Task: estimate the r2SCAN-D4/SMD//B3LYP-D4 result for Si–H bond oxidation in SiF3-H by aqueous H2SO5 (3 further explicit waters, etchant at 1 mol/L, its parts already together, multistep oxidation) (remark: this method missed its lab check; the change with temperature is unreliable).
Answer: common logarithm of the transition-state theory (TST) rate per bond per second with 1 molar pre-associated etchant at 80 °C 4.0 and common logarithm of the transition-state theory (TST) rate per bond per second with 1 molar pre-associated etchant at 130 °C 4.0